Simulation summary

| formula | space group | system | theory | remark | result |
|---|---|---|---|---|---|
| Ni2Co3Rh | P3m1, No. 156 | (11-20) surface, 7.6 Å thick layer | vdW-DF-C09 | - | calculated E_gap 0.00 eV |
| SnIrMnTi | F-43m, No. 216 | neutral antisite iridium on the manganese sublattice (Ir_Mn), pure-element reservoirs, 32-atom supercell | r2SCAN meta-GGA | doubtful: the cells may be in different spin or electronic states, so their differences needn't come from the stated change | E_form 0.48 eV |
| Mn2TiSb | Fm-3m, No. 225 | (110) surface, 6.4 Å thick layer | vdW-DF2 | doubtful: it includes the strain energy of another functional's geometry | surface energy σ 0.96 J m-2 |
| BiCaO2I | I4mm, No. 107 | - | HSE06 hybrid DFT | - | E_form -1.86 eV atom⁻¹ |
| Sn3Hf2S4Se6 | P3m1, No. 156 | neutral hafnium vacancy defect (Vac_Hf) (next to 6 S), pure-element reservoirs, 45-atom supercell | MACE-MPA-0+D3(BJ) (machine-learned potential) | - | E_form 8.53 eV |
| Zn3Sc2O6 | R3m, No. 160 | neutral zinc vacancy defect (Vac_Zn) (site 2 of 3), 44-atom simulation cell | r2SCAN meta-GGA | - | total spin magnetic moment of the cell 2 μB; max. atomic spin moment ms 0.526 μB |
| PbCaBa2Se4 | P2/m, No. 10 | - | r2SCAN meta-GGA | - | V/N 32.1 Å^3/atom |
| Ag5Pt2 | C2/m, No. 12 | - | r2SCAN meta-GGA | - | E_form -0.01 eV atom⁻¹ |
| Sc2NiAl4Ge2 | I4/mmm | (101) surface, 7.8 Å film | HSE06 hybrid DFT | - | electron work function 4.16 eV |
| Cu3Au-type Ir3Ta | - | cadmium-for-tantalum substitution (Cd_Ta), substitution level 1/8 | DFT-LDA | doubtful: it includes the strain energy of another functional's geometry | substitution energy E_sub 3.33 eV |
| NiMg | P6_3/mmc, No. 194 | neutral nickel vacancy defect (Vac_Ni), supercell of 36 atoms, under nickel-rich conditions | r²SCAN+rVV10 | - | E_form 1.12 eV |
| NbTiGe | I4/mmm, No. 139 | tungsten-for-niobium substitution (W_Nb), substitution level 1/10 | r2SCAN meta-GGA | - | lattice parameter along the a axis 3.774 Å; unit-cell parameter c 14.23 Å; average of the 12 shortest interatomic distances from the doping site 2.834 Å; ΔV/V (per-atom volumes) -0.456 % |
| CoLaC | P2_1/c, No. 14 | (010) surface, 9.3 Å thick layer | GGA-PBEsol | - | D(E) averaged from about 0.2 eV below to about 0.2 eV above EF 0.546 states/eV per atom |
| B2 AlIr | - | molybdenum-for-iridium substitution (Mo_Ir), 6.25% Mo doping | PBEsol+DMFT | - | max. long-lived d moment (PM state) 0.202 μB; largest unscreened (instantaneous) d-shell local moment 1.595 μB |
| MgSb2F8 | - | neutral fluorine vacancy defect (Vac_F) (site 3 of 3) in a sheet, pure-element reservoirs, 33-atom supercell | SevenNet-0 (machine-learned potential) | - | E_form 3.47 eV |
| AgHfSc | Pnma, No. 62 | (001) surface, 12.0 Å thick layer | r²SCAN+SOC | - | calculated E_gap 0.00 eV |
| MoMgF6 | C2/m, No. 12 | two-dimensional crystal, number of layers: 1 | r²SCAN+D3(BJ)+SOC | - | max. atomic spin moment ms 1.720 μB; largest single-atom μ_orb (magnitude) 0.085 μB |
| WRuO5 | Amm2, No. 38 | neutral oxygen vacancy defect (Vac_O) (next to 2 Ru and 1 W), 28-atom simulation cell | GGA-PBEsol | - | D(E) averaged from about 0.4 eV below to about 0.4 eV above EF 0.280 states/eV per atom |
| WCoCaBaO6 | F-43m, No. 216 | - | WC | doubtful: the cell and its end members may not have kept one structure | enthalpy of mixing ΔH_mix from the Fm-3m end members Ba2CoWO6 and Ca2CoWO6 16.17 meV atom⁻¹ |
| AlPd2Y2 | P4/mbm, No. 127 | (100) surface, 11.1 Å thick layer | HSE06 hybrid DFT | - | electron work function 3.04 eV |
| Ta2TiZr3Ge4 | Amm2, No. 38 | - | r2SCAN meta-GGA | - | transverse sound velocity vt of the polycrystalline aggregate 3.288 km s⁻¹; θD from elastic constants 415.6 K |
| Mo5Nb | C2/m, No. 12 | tungsten-for-niobium substitution (W_Nb), substitution level 1/6 | r2SCAN meta-GGA | - | lattice parameter along the a axis 9.498 Å; b 4.488 Å; unit-cell parameter c 5.484 Å; average of the 8 shortest interatomic distances from the doping site 2.735 Å; ΔV/V (per-atom volumes) -0.302 % |
| In4MnMgS8 | R3m, No. 160 | tin-for-indium substitution (Sn_In) (4-fold site), substitution level 1/8 | GGA-PBEsol | not the ground state | lattice parameter along the a axis 7.680 Å; unit-cell parameter c 18.08 Å; average of the 4 shortest interatomic distances from the doping site 2.606 Å; ΔV/V (per-atom volumes) 0.257 % |
| AgRbC2 | P4/mmm, No. 123 | (110) surface, 9.5 Å thick layer | r²SCAN+rVV10 | - | surface energy σ 0.22 J m-2 |
| V8Ni | I4/mmm | neutral O interstitial, 27-atom cell | HSE06 hybrid DFT | - | D(E) averaged from about 0.4 eV below to about 0.4 eV above EF 0.683 states/eV per atom |
| Pt5Ta | C2/m, No. 12 | (010) surface, 7.8 Å thick layer | mBEEF | - | D(E) averaged from about 0.2 eV below to about 0.2 eV above EF 0.708 states/eV per atom |
| LaZnSi | I41md | (110) surface, 7.5 Å film | GGA-PBEsol | - | surface energy σ 1.25 J m-2 |
| AuNiPd2 | R-3m, No. 166 | - | SCAN+rVV10 | - | calculated E_gap 0.00 eV |
| WReS4 | P-1 | sheet, 2 layers | rev-vdW-DF2 | - | conduction band minimum below the vacuum level 5.77 eV |
| Zn3BeS4 | I-42m, No. 121 | (100) surface, 10.5 Å thick layer | GGA-PBEsol | - | surface energy σ 1.43 J m-2 |
| Al2Ag2La | I4/mmm, No. 139 | (100) surface, 4.5 Å thick layer | r2SCAN meta-GGA | - | electron work function 3.85 eV |
| WV2O6 | P42/mnm | Al substituting for V, 1 in 8 | r²SCAN+rVV10 | - | D(E) averaged from about 0.4 eV below to about 0.4 eV above EF 0.307 states/eV per atom; spin polarization near EF 98.57 %; total spin magnetic moment of the cell 14 μB; max. atomic spin moment ms 1.574 μB |